DFT results

RPBE predicts that a single Co atom adsorbed at a close-packed step of Ir(100) (remark: the same calculation in r2SCAN+rVV10 missed its lab check on metal adatoms) has an atomic adsorption energy at the ascending step edge, relative to the free atom (negative if bound) of -4.519 eV.

RPBE gives a single indium adatom at the B-type step edge, with its triangular microfacet, on gold (111) (remark: the same calculation in r2SCAN+rVV10 missed its lab check on metal adatoms) an atomic adsorption energy at the ascending step edge, relative to the free atom (negative if bound) of -2.607 eV.